compound; space group; system; functional; mean distance from Si to 3 O neighbours (for the defect's Si) [Å]
monoclinic HfO2; P2_1/c, No. 14; Si(Hf) center, q = -1, point group C1; PBEsol at r2SCAN's lattice; 1.703